DFT results

Formula, Space group, Case, expt., Method, Remark, Result
LaCoO3, "Imma, No. 74", NM calculation, -, PBE, -, density of states at the Fermi level 0.198 states/eV per atom; energy relative to the ferromagnetic start -7.39 meV per Co atom
TiTaGe2, "Amm2, No. 38", -, -, PBE, -, density of states at the Fermi level 0.470 states/eV per atom; mean Fermi velocity 5.861 10⁵ m/s
ordered FeCuIn0.5Al0.5, "P-6m2, No. 187", -, -, revPBE, -, density of states at the Fermi level 0.973 states/eV per atom; spin polarisation near the Fermi level -64.39 %; largest spin moment on one atom 2.441 μB
infinite-layer CaFeO2, "P4/mmm, No. 123", -, -, PW91+U, -, density of states at the Fermi level 0.023 states/eV per atom; spin polarisation near the Fermi level 63.16 %; largest spin moment on one atom 3.722 μB
Ni, "Fm-3m, No. 225", -, "shear modulus = 78 GPa (fcc), Young's modulus = 207 GPa (fcc, average), C11 = 246.5 GPa (cubic, single crystal, 298 K)", WC, -, density of states at the Fermi level 1.662 states/eV per atom; mean Fermi velocity 2.955 10⁵ m/s; spin polarisation near the Fermi level -79.98 %; shear modulus (Hill average) 91.17 GPa; Young's modulus (Hill average) 239.2 GPa; elastic constant C11 281.0 GPa
Al, Fm-3m, "-3.6% biaxial strain in the (110) plane, other dimensions held", -, PBE, -, "density of states at the Fermi level 0.376 states/eV per atom; mean Fermi velocity 14.37 10⁵ m/s; energy relative to the unstrained cell 25.67 meV/atom; mean in-plane stress, positive in tension -7.965 GPa"
InGaNAs, "P3m1, No. 156", +1.2% uniaxial deformation along [1-100], -, revTPSS, -, density of states at the Fermi level 0.344 states/eV per atom
TaC, "P-6m2, No. 187", using the WC cell parameters, -, r2SCAN, -, density of states at the Fermi level 0.648 states/eV per atom; mean Fermi velocity 4.550 10⁵ m/s
TaCoAl2, "I-4m2, No. 119", -, -, PBE, -, density of states at the Fermi level 0.611 states/eV per atom; mean Fermi velocity 3.194 10⁵ m/s
SrPd5, "P6/mmm, No. 191", -, -, PBEsol, doubtful, density of states at the Fermi level 0.906 states/eV per atom
Cu5CoSn2, "Pmm2, No. 25", pressure: 2.5 GPa, -, PBE, -, density of states at the Fermi level 0.539 states/eV per atom
MnS, "P6_3/mmc, No. 194", -, "MnS (α, Fm-3m): ordered moment = 5 μB (for Mn, low temperature, neutron diffraction)", PBE, -, density of states at the Fermi level 0.029 states/eV per atom; largest spin moment on one atom 3.935 μB
FePdAgIn, "F-43m, No. 216", -, -, PBEsol, -, density of states at the Fermi level 0.675 states/eV per atom; mean Fermi velocity 4.067 10⁵ m/s; spin polarisation near the Fermi level -51.67 %; elastic constant C11 137.6 GPa; elastic constant C12 140.4 GPa; elastic constant C44 68.88 GPa
HfZrCSe, R3m, +2.4% biaxial strain in the (0001) plane, -, WC, doubtful: the smearing may have much effect on the result, density of states at the Fermi level 0.220 states/eV per atom
Li2TaOsO6, "R3, No. 146", -, -, PBEsol, -, density of states at the Fermi level 0.486 states/eV per atom; spin polarisation near the Fermi level 51.32 %
WNbS2Te2, "P3m1, No. 156", -3% uniaxial deformation along [11-20], -, LDA, -, density of states at the Fermi level 0.873 states/eV per atom
CsYCr2O6, "P4/mmm, No. 123", -, -, r2SCAN, -, density of states at the Fermi level 0.181 states/eV per atom; spin polarisation near the Fermi level 100 %; largest spin moment on one atom 1.769 μB
zinc-blende Sn0.5Ge0.5, -, -, -, PBEsol+D3(BJ), -, density of states at the Fermi level 0.015 states/eV per atom
CoSn, "P6_3/mmc, No. 194", -, -, PBEsol, -, density of states at the Fermi level 0.756 states/eV per atom; mean Fermi velocity 4.531 10⁵ m/s; spin polarisation near the Fermi level -34.67 %; largest spin moment on one atom 0.884 μB
CoSBr, "Pmmn, No. 59", -, -, rev-vdW-DF2, -, density of states at the Fermi level 0.277 states/eV per atom
ordered Ta0.5Nb0.5C, "P-6m2, No. 187", -, -, LDA, -, density of states at the Fermi level 0.795 states/eV per atom; mean Fermi velocity 3.754 10⁵ m/s
cubic Laves phase NaAu2, -, -, -, LDA, -, density of states at the Fermi level 0.220 states/eV per atom
Ta2TiC2, "R-3m, No. 166", -, -, PW91, -, density of states at the Fermi level 0.230 states/eV per atom
Ge2Ga2Te5, "P-3m1, No. 164", -, -, LDA, -, density of states at the Fermi level 0.345 states/eV per atom